Calculated properties

[r2SCAN] SnS-type monolayer SnS, under -1% biaxial strain, relaxed from a polar initial structure (remark: not checked against measurements): 2D stress along the armchair axis (positive if tensile) = -0.31 N/m, 2D stress along the zigzag axis (positive if tensile) = -0.59 N/m
[LDA] two-dimensional SnSe monolayer with the SnS-type lattice, under +4% uniaxial strain along the zigzag direction, armchair lattice constant fixed, relaxed from a polar initial structure (remark: not checked against measurements; the polar form is unstable; another form is lower than the polar one): 2D stress along the armchair axis (positive if tensile) = 0.95 N/m, 2D stress along the zigzag axis (positive if tensile) = 1.96 N/m